DFT results

diamond cubic Si (Fd-3m), Sn on Si's site next to interstitial Cr, charge +1, spin 5/2, about C2v symmetry, nucleus: Si with 4 Si at 2.32 to 2.36 Å, 4.83 Å from the atom with the most spin, mean of 2 alike by PBEsol on HSE06 geometries → net spin on the atom (in its Voronoi cell) 0.025 electrons
ferroelectric orthorhombic hafnium(IV) oxide, Ti(Hf)-H(i) complex, charge -2, spin 1/2, about C1 symmetry, nucleus: Hf with 7 O at 2.02 to 2.30 Å, 3.72 Å from the atom with the most spin by DD-PBE0 on HSE06 geometries (remark: the electron may be partly the host's own) → net spin on the atom (in its Voronoi cell) 0.002 electrons
4H-carborundum (P63mc), Cl(C)-Ti(Si) complex, 4H polytype, charge -1, spin 1, on the quasi-cubic site of C and the quasi-cubic site of Si, about Cs symmetry, nucleus: Si with 3 C at 1.82 to 1.84 Å and 1 Cl at 2.22 Å, 3.8 Å from the atom with the most spin, mean of 2 alike by PBEsol on HSE06 geometries → net spin on the atom (in its Voronoi cell) 0.038 electrons
zincblende SiGe, Sn(Ge)-v(Si) complex, an ordered alloy, charge 0, spin 1, about C3v symmetry, nucleus: Si with 4 Ge at 2.40 Å, 6.09 Å from the atom with the most spin, mean of 6 alike by HSE (remark: the ground state is unsure; probably depends on the cell's size) → net spin on the atom (in its Voronoi cell) 0.014 electrons, net s spin on the atom (in its PAW sphere) 0.001 electrons, net p spin on the atom (in its PAW sphere) 0.005 electrons, net d spin on the atom (in its PAW sphere) 0.001 electrons